Formula	Space group	Case	Method	Remark	Electron effective mass m* [m_0]
AcInOSe₂	No. 129	-	r²SCAN	-	1.34
F	R-3m	at 6 GPa	rVV10	doubtful: two programs disagree under rVV10	1.10
KAu2P	I-42d	+0.75% biaxial strain in the (001) plane	r²SCAN	doubtful	0.20
GaAl₇P₂As₆	No. 6	-	r²SCAN	doubtful	0.33